Mo2O5 (dimolybdenum pentoxide) (space group C2/c, No. 15) by r2SCAN+U → maximum local magnetic moment 1.51 Bohr magnetons, μ_0M_s 0.00 T, energy advantage of parallel spin alignment over the best alternative arrangement -1 meV per magnetic atom
FeGaGe (space group Fddd, No. 70) by r2SCAN → E(lowest non-altermagnetic order) − E(lowest altermagnetic order) -21.8 meV per magnetic atom